Computed values

reconstructed hydroxylated (0001) surface of hexagonal La2O3, carrying OH groups, following adsorption of 5.0 HF per nm², removal of one surface atom as LaF3(g), 1.20 nm² cell
functional: r²SCAN+rVV10
remark: not checked against measurements; a rebuilt layer, which a real surface needn't reach; an upper bound
lowest removal energy found among the sites, with any ligands supplied by the surface: 5.62 eV

otherwise hydrogen-terminated Si(111) surface, band of the Si-H stretch of SiH bonded to three Si (one mode per cell) at the reacting site after the step SiH4(g) → SiH3* + H* (at two neighbouring top atoms (bare Si and bare Si)), 1.2 nm² cell
functional: DFT (PBEsol)
remark: the product may have lower forms
average length of the stretching bonds: 1.509 Å